First-principles data

## Cu (Fm-3m), Cd migration by the vacancy mechanism, on Cu's site, paired with a vacancy of Cu
r2SCAN results
net atomic charge of Cd from Bader analysis, lowest-energy state: 0.22 e
magnetic moment of Cd in the lowest-energy state: 0 μ_B
ΔV_rel (ground state): 4.4 Å^3
shortest Cd-Cu distance in the lowest-energy state: 2.56 Å